Calculated properties

[r²SCAN] CuTiTeO6 (C2/c, No. 15): m_e* at 18° from [101] = 2.6 m_0, electron effective mass along the b axis = 3.5 m_0, m_e* at 15° from [10−1] = 14 m_0
[r²SCAN] AcAuSbH (P3m1, No. 156): ab-plane effective electron mass = 0.26 m_0, electron effective mass along the c axis = 0.52 m_0